Simulation summary

## PtAgCuAl (space group Pmmm)
GGA-PBEsol results
unit-cell edge length a: 3.577 Å
lattice constant b: 3.871 Å
cell length c: 4.088 Å
calculated density: 11.54 g/cc
average nearest-neighbor distance ⟨dNN⟩: 2.635 Å
minimum first-shell distance around Ag: 2.635 Å

## CdZnS2 (space group P-4m2)
GGA-PBEsol results
theoretical VBM–CBM gap: 1.37 eV

## ordered TaWSe2.5Te1.5 (space group P3m1)
rev-vdW-DF2 results
unit-cell edge length a: 3.461 Å
cell length c: 26.69 Å
calculated density: 9.042 g/cc
average nearest-neighbor distance ⟨dNN⟩: 2.627 Å
minimum first-shell distance around Se: 2.568 Å
maximum first-shell bond length around selenium: 2.609 Å

## Li2InPb (space group Fm-3m)
MACE-MPA-0 (machine-learned potential) results
remark: without LO-TO splitting
highest optical phonon frequency at Γ: 252 1/cm

## ScNbFe4 (space group P-6m2), P = 7.5 GPa
GGA-PBE results
unit-cell edge length a: 4.798 Å
cell length c: 7.818 Å
calculated density: 7.697 g/cc
average nearest-neighbor distance ⟨dNN⟩: 2.520 Å
minimum first-shell distance around Fe: 2.367 Å
maximum first-shell bond length around iron: 2.431 Å

## Cs2AgSbBr6 double perovskite (space group Fm-3m), -3% biaxial strain in the (001) plane
LDA results
theoretical lowest direct bandgap: 1.697 eV

## GeBi2S2Te2 (space group I-4m2)
GGA-PBEsol results
mean atomic volume: 29.0 Å³/atom

## Ca3ZrOsO7 (space group I4mm)
GGA-PBEsol results
calculated density: 5.448 g/cc
average nearest-neighbor distance ⟨dNN⟩: 2.089 Å
unit-cell edge length a: 3.965 Å
cell length c: 19.92 Å
average distance from the Ca site to its first coordination shell: 2.711 Å

## ordered Mg0.4Zn0.6O (space group Imm2), -0.5% (001) biaxial strain
MACE-MPA-0 (machine-learned potential) results
energy relative to the unstrained structure: 0.217 meV/atom
average of the two in-plane principal stresses (tension taken as positive): -0.567 GPa

## WTi3Se5Te3 (space group P3m1), P = 2 GPa
rVV10 results
mean atomic volume: 23.2 Å³/atom

## SnPbSi6 (space group R3m)
r²SCAN results
remark: without LO-TO splitting
highest optical phonon frequency at Γ: 448 1/cm

## TaSnS2Te2 (space group Imm2)
LAK results
mean atomic volume: 32.5 Å³/atom